Simulation summary

1. first intermediate in the aqueous oxidation of the Ge-Ge bond of GeH2(OH)-GeH3 (a cluster model of germanium) by H2O2 with HCl, 3 further explicit waters, etchant at 1 mol/L, its parts already together, multistep oxidation; at this point: adduct: ωB97M-V/SMD//B3LYP-D4 Wiberg bond order between the central Ge and the leaving Ge 0.97, IAO-derived charge of the germanium center 0.62 e, intrinsic atomic orbital (IAO) charge of the departing germanium 0.31 e